DFT results

When Sn (I41/amd) is measured, the shear modulus is 18 GPa (cast). When Sn (tetragonal (white tin), I41/amd) is measured, the Young's modulus is 53 GPa. When Sn (tetragonal, I41/amd) is measured, the Poisson's ratio is 0.33 (298 K). At the DFT-PBEsol level, bct Sn (space group No. 139) (optimized from an Immm cell) shows a N(E) within ~0.2 eV of E<sub>F</sub> of 0.532 states/eV per atom, a mean Fermi velocity ⟨v<sub>F</sub>⟩ of 15.35 10⁵ m/s, an arithmetic mean of the Voigt and Reuss shear moduli of 13.89 GPa, a Young's modulus E in the Hill approximation of 38.43 GPa, a ΔE with respect to the β-tin structure of 19.76 meV/atom and a Hill-averaged Poisson ratio of 0.383.

At the WC level, TiPdPt<sub>2</sub>Si<sub>4</sub> (space group No. 6) (at the lattice parameters of Pt<sub>2</sub>PdNiSi<sub>4</sub>) shows a N(E) within ~0.2 eV of E<sub>F</sub> of 0.541 states/eV per atom.

At the DFT (LDA) level, alpha-WB shows a N(E) within ~0.2 eV of E<sub>F</sub> of 0.303 states/eV per atom.

At the DFT (LDA) level, CoPdSi2 (space group P21) (+2.4% uniaxial strain along [100], other dimensions held) shows a N(E) within ~0.2 eV of E<sub>F</sub> of 0.421 states/eV per atom, an energy relative to the unstrained structure of 5.961 meV/atom and a tension-positive uniaxial stress of 6.168 GPa.

At the DFT-r2SCAN level, Co<sub>5</sub>Ge<sub>2</sub>Si<sub>3</sub> (space group No. 123) shows a N(E) within ~0.2 eV of E<sub>F</sub> of 0.287 states/eV per atom, a spin polarisation near the Fermi level of -9.20 % and a largest atomic spin magnetic moment of 0.928 Bohr magnetons.

At the DFT-PBEsol level, Ir<sub>2</sub>RuSc<sub>3</sub>P<sub>3</sub> (space group No. 38) ((010) in-plane biaxial strain of +2%) shows a N(E) within ~0.2 eV of E<sub>F</sub> of 0.509 states/eV per atom, an energy relative to the unstrained structure of 12.99 meV/atom and a mean biaxial stress (tension positive) of 6.994 GPa.

According to DFT-PBE, A15 V3Si (space group Pm-3n) (-3% biaxial strain in the (111) plane) has a N(E) within ~0.2 eV of E<sub>F</sub> of 1.320 states/eV per atom, an energy relative to the unstrained structure of 21.43 meV/atom and a mean biaxial stress (tension positive) of -10.13 GPa.

According to DFT-PBE, NiCo<sub>5</sub>Nb<sub>2</sub>Ti<sub>2</sub> (space group No. 123) (uniaxial strain ε = -1.5% along [110]) has a N(E) within ~0.2 eV of E<sub>F</sub> of 1.077 states/eV per atom, a spin polarisation near the Fermi level of 11.30 %, a largest atomic spin magnetic moment of 1.142 Bohr magnetons, an energy relative to the unstrained structure of 1.865 meV/atom and a tension-positive uniaxial stress of -2.931 GPa.

According to LAK, Cd5Sn (space group R32) (+2% biaxial strain in the (0001) plane) has a N(E) within ~0.2 eV of E<sub>F</sub> of 0.391 states/eV per atom.

According to DFT-PBE, Mn6IrNiN2 (space group P4/mmm) has a N(E) within ~0.2 eV of E<sub>F</sub> of 1.152 states/eV per atom.

At the rev-vdW-DF2 level, NiCoGeSi (space group No. 4) shows a N(E) within ~0.2 eV of E<sub>F</sub> of 0.472 states/eV per atom.

According to LDA (VWN), CuNiHf<sub>2</sub> (space group No. 38) ((010) in-plane biaxial strain of +1.6%) (remark: doubtful: the average over energy may be far from the value at the Fermi level itself, and can even change the other way) has a N(E) within ~0.2 eV of E<sub>F</sub> of 0.996 states/eV per atom.

According to DFT-PBEsol, GaCu<sub>2</sub>N<sub>2</sub>I (space group No. 119) has a N(E) within ~0.2 eV of E<sub>F</sub> of 0.385 states/eV per atom.

At the DFT-PBE level, a two-dimensional (2D) nanosheet of SnVS<sub>4</sub> (at the lattice parameters of VSnSe<sub>4</sub>) shows a N(E) within ~0.2 eV of E<sub>F</sub> of 0.478 states/eV per atom.

At the DFT (LDA) level, SnZrBa<sub>6</sub>O<sub>2</sub> (space group No. 123) (uniaxial strain ε = +3% along [001]) shows a N(E) within ~0.2 eV of E<sub>F</sub> of 1.170 states/eV per atom, an energy relative to the unstrained structure of 3.827 meV/atom and a tension-positive uniaxial stress of 1.404 GPa.

At the DFT-PBE level, HfReS2Se2 (space group P-6m2) (+2.4% biaxial strain in the (0001) plane) shows a N(E) within ~0.2 eV of E<sub>F</sub> of 0.393 states/eV per atom.